- In₂Bi₂Se₅ (P-3m1, #164), holes: r2SCAN + spin-orbit coupling (remark: The undoped crystal's own electrons and holes change the coefficient by 10 μV/K or more up to 10²⁰ per cm³ at 300 K, up to 10²¹ at 600 K and up to 10²¹ at 900 K, and the second set's often at heavier doping and lower temperature too. Those values, of which some even have their sign reversed, hang on the overlap, and on giving electrons and holes the same relaxation time. r2SCAN can close a real gap. HSE06 gives these bands no gap) thermopower at 600 K for a doping level of 1e+18 cm⁻³ 4 μV K⁻¹
- MgS (R3m, #160), electrons: HSE06 + spin-orbit coupling thermopower at 600 K for a doping level of 1e+18 cm⁻³ -410 μV K⁻¹, thermopower at 600 K for a doping level of 1e+19 cm⁻³ -217 μV K⁻¹
- CaC2-III (C2/m), holes: HSE06 + spin-orbit coupling thermopower at 600 K for a doping level of 1e+18 cm⁻³ 835 μV K⁻¹, thermopower at 600 K for a doping level of 1e+19 cm⁻³ 637 μV K⁻¹, thermopower at 600 K for a doping level of 1e+20 cm⁻³ 439 μV K⁻¹, thermopower at 600 K for a doping level of 1e+21 cm⁻³ 243 μV K⁻¹
- Ca₁₁Si₄O₁₈S (I4/mmm, #139), holes: HSE06 + spin-orbit coupling (remark: The holes are so heavy that they may hop rather than move in bands, which the calculation assumes) thermopower at 600 K for a doping level of 1e+18 cm⁻³ 791 μV K⁻¹, thermopower at 600 K for a doping level of 1e+19 cm⁻³ 593 μV K⁻¹, thermopower at 600 K for a doping level of 1e+20 cm⁻³ 394 μV K⁻¹, thermopower at 600 K for a doping level of 1e+21 cm⁻³ 192 μV K⁻¹
- Pd₂BaS₄ (P2₁/m, #11), holes: HSE06 + spin-orbit coupling thermopower at 600 K for a doping level of 1e+18 cm⁻³ 732 μV K⁻¹, thermopower at 600 K for a doping level of 1e+19 cm⁻³ 534 μV K⁻¹, thermopower at 600 K for a doping level of 1e+20 cm⁻³ 336 μV K⁻¹, thermopower at 600 K for a doping level of 1e+21 cm⁻³ 145 μV K⁻¹
- Ta₂ZnSr₃O₉ (P-3m1, #164), holes: HSE06 + spin-orbit coupling thermopower at 600 K for a doping level of 1e+18 cm⁻³ 843 μV K⁻¹, thermopower at 600 K for a doping level of 1e+19 cm⁻³ 644 μV K⁻¹, thermopower at 600 K for a doping level of 1e+20 cm⁻³ 446 μV K⁻¹, thermopower at 600 K for a doping level of 1e+21 cm⁻³ 252 μV K⁻¹
- PdLa₂BaO₅ (P4/mbm, #127), holes: HSE06 + spin-orbit coupling (remark: The holes are so heavy that they may hop rather than move in bands, which the calculation assumes) thermopower at 600 K for a doping level of 1e+18 cm⁻³ 866 μV K⁻¹, thermopower at 600 K for a doping level of 1e+19 cm⁻³ 668 μV K⁻¹, thermopower at 600 K for a doping level of 1e+20 cm⁻³ 469 μV K⁻¹, thermopower at 600 K for a doping level of 1e+21 cm⁻³ 270 μV K⁻¹
- NiTaTe₅ (Cmcm, #63), holes: r2SCAN + spin-orbit coupling (remark: The undoped crystal's own electrons and holes change the coefficient by 10 μV/K or more up to 10²¹ per cm³ at 300 K, up to 10²¹ at 600 K and up to 10²¹ at 900 K, and the second set's often at heavier doping and lower temperature too. Those values, of which some even have their sign reversed, hang on the overlap, and on giving electrons and holes the same relaxation time. r2SCAN can close a real gap. HSE06 gives these bands no gap) thermopower at 600 K for a doping level of 1e+18 cm⁻³ -4 μV K⁻¹, thermopower at 600 K for a doping level of 1e+19 cm⁻³ -4 μV K⁻¹, thermopower at 600 K for a doping level of 1e+20 cm⁻³ -4 μV K⁻¹, thermopower at 600 K for a doping level of 1e+21 cm⁻³ -3 μV K⁻¹
- Pb₅I₂F₈ (R3m, #160), holes: r2SCAN + spin-orbit coupling thermopower at 600 K for a doping level of 1e+18 cm⁻³ 557 μV K⁻¹, thermopower at 600 K for a doping level of 1e+19 cm⁻³ 360 μV K⁻¹, thermopower at 600 K for a doping level of 1e+20 cm⁻³ 169 μV K⁻¹, thermopower at 600 K for a doping level of 1e+21 cm⁻³ 84 μV K⁻¹
- 19H-SiC (P3m1, #156), holes: r2SCAN + spin-orbit coupling thermopower at 600 K for a doping level of 1e+18 cm⁻³ 702 μV K⁻¹, thermopower at 600 K for a doping level of 1e+19 cm⁻³ 504 μV K⁻¹, thermopower at 600 K for a doping level of 1e+20 cm⁻³ 307 μV K⁻¹, thermopower at 600 K for a doping level of 1e+21 cm⁻³ 125 μV K⁻¹
- ThCr2B6 (Immm), holes: HSE06 + spin-orbit coupling thermopower at 600 K for a doping level of 1e+18 cm⁻³ 10 μV K⁻¹, thermopower at 600 K for a doping level of 1e+19 cm⁻³ 10 μV K⁻¹, thermopower at 600 K for a doping level of 1e+20 cm⁻³ 10 μV K⁻¹, thermopower at 600 K for a doping level of 1e+21 cm⁻³ 9 μV K⁻¹
- antiperovskite Sr₃GeO (Pnma, #62), electrons: r2SCAN + spin-orbit coupling (remark: The undoped crystal's own electrons and holes change the coefficient by 10 μV/K or more up to 10¹⁸ per cm³ at 600 K and up to 10¹⁹ at 900 K, and the second set's often at heavier doping and lower temperature too. Those values hang on the gap, and on giving electrons and holes the same relaxation time. r2SCAN usually makes a gap too narrow. HSE06 gives these bands a gap of 0.70 eV) thermopower at 600 K for a doping level of 1e+21 cm⁻³ -49 μV K⁻¹
- Na₆Ge₂S₇ (C2/c, #15), electrons: HSE06 + spin-orbit coupling thermopower at 600 K for a doping level of 1e+21 cm⁻³ 4 μV K⁻¹
- MgCu₂SiSeS₃ (Cm, #8), holes: HSE06 + spin-orbit coupling thermopower at 600 K for a doping level of 1e+18 cm⁻³ 718 μV K⁻¹, thermopower at 600 K for a doping level of 1e+19 cm⁻³ 520 μV K⁻¹, thermopower at 600 K for a doping level of 1e+20 cm⁻³ 330 μV K⁻¹, thermopower at 600 K for a doping level of 1e+21 cm⁻³ 167 μV K⁻¹
- Ti₂Lu₂O₇ (C2/m, #12), holes: HSE06 + spin-orbit coupling thermopower at 600 K for a doping level of 1e+18 cm⁻³ 769 μV K⁻¹, thermopower at 600 K for a doping level of 1e+19 cm⁻³ 571 μV K⁻¹, thermopower at 600 K for a doping level of 1e+20 cm⁻³ 374 μV K⁻¹, thermopower at 600 K for a doping level of 1e+21 cm⁻³ 189 μV K⁻¹
- K₂P₃ (Fmmm, #69), electrons: HSE06 + spin-orbit coupling thermopower at 600 K for a doping level of 1e+18 cm⁻³ -588 μV K⁻¹, thermopower at 600 K for a doping level of 1e+19 cm⁻³ -392 μV K⁻¹, thermopower at 600 K for a doping level of 1e+20 cm⁻³ -218 μV K⁻¹, thermopower at 600 K for a doping level of 1e+21 cm⁻³ -128 μV K⁻¹
- Sr₂BaTe₃ (P-3m1, #164), holes: r2SCAN + spin-orbit coupling thermopower at 600 K for a doping level of 1e+21 cm⁻³ 56 μV K⁻¹
- NiTaP₂ (Pnma, #62), electrons: r2SCAN + spin-orbit coupling (remark: The undoped crystal's own electrons and holes change the coefficient by 10 μV/K or more up to 10²¹ per cm³ at 300 K, up to 10²¹ at 600 K and up to 10²¹ at 900 K, and the second set's often at heavier doping and lower temperature too. Those values, of which some even have their sign reversed, hang on the overlap, and on giving electrons and holes the same relaxation time. r2SCAN can close a real gap) thermopower at 600 K for a doping level of 1e+18 cm⁻³ 8 μV K⁻¹, thermopower at 600 K for a doping level of 1e+19 cm⁻³ 8 μV K⁻¹, thermopower at 600 K for a doping level of 1e+20 cm⁻³ 8 μV K⁻¹
- Bi₂TeSe₂ (R3m, #160), holes: r2SCAN + spin-orbit coupling (remark: The undoped crystal's own electrons and holes change the coefficient by 10 μV/K or more up to 10¹⁸ per cm³ at 300 K, up to 10¹⁹ at 600 K and up to 10²⁰ at 900 K, and the second set's often at heavier doping and lower temperature too. Those values, of which some even have their sign reversed, hang on the gap, and on giving electrons and holes the same relaxation time. r2SCAN usually makes a gap too narrow. HSE06 gives these bands a gap of 0.05 eV) thermopower at 600 K for a doping level of 1e+18 cm⁻³ 9 μV K⁻¹
- AuLaGe (P6₃mc, #186), holes: r2SCAN + spin-orbit coupling (remark: The undoped crystal's own electrons and holes change the coefficient by 10 μV/K or more up to 10²⁰ per cm³ at 300 K, up to 10²⁰ at 600 K and up to 10²¹ at 900 K, and the second set's often at heavier doping and lower temperature too. Those values, of which some even have their sign reversed, hang on the overlap, and on giving electrons and holes the same relaxation time. r2SCAN can close a real gap) thermopower at 600 K for a doping level of 1e+18 cm⁻³ -8 μV K⁻¹, thermopower at 600 K for a doping level of 1e+19 cm⁻³ -8 μV K⁻¹, thermopower at 600 K for a doping level of 1e+20 cm⁻³ -5 μV K⁻¹
- ZnCu₂O₄ (I4₁/amd, #141), holes: HSE06 + spin-orbit coupling thermopower at 600 K for a doping level of 1e+18 cm⁻³ 859 μV K⁻¹, thermopower at 600 K for a doping level of 1e+19 cm⁻³ 660 μV K⁻¹, thermopower at 600 K for a doping level of 1e+20 cm⁻³ 462 μV K⁻¹, thermopower at 600 K for a doping level of 1e+21 cm⁻³ 262 μV K⁻¹
- gamma-Sr₂GeSe₄, electrons: r2SCAN + spin-orbit coupling thermopower at 600 K for a doping level of 1e+21 cm⁻³ -25 μV K⁻¹
- CuZn2InSe4 (I-42m), holes: HSE06 + spin-orbit coupling thermopower at 600 K for a doping level of 1e+18 cm⁻³ 619 μV K⁻¹, thermopower at 600 K for a doping level of 1e+19 cm⁻³ 422 μV K⁻¹, thermopower at 600 K for a doping level of 1e+20 cm⁻³ 238 μV K⁻¹, thermopower at 600 K for a doping level of 1e+21 cm⁻³ 105 μV K⁻¹
- Ba₂Ge (Pnma, #62), holes: r2SCAN + spin-orbit coupling (remark: The undoped crystal's own electrons and holes change the coefficient by 10 μV/K or more up to 10¹⁸ per cm³ at 300 K, up to 10¹⁹ at 600 K and up to 10²⁰ at 900 K, and the second set's often at heavier doping and lower temperature too. Those values, of which some even have their sign reversed, hang on the gap, and on giving electrons and holes the same relaxation time. r2SCAN usually makes a gap too narrow. HSE06 gives these bands a gap of 0.33 eV) thermopower at 600 K for a doping level of 1e+18 cm⁻³ 12 μV K⁻¹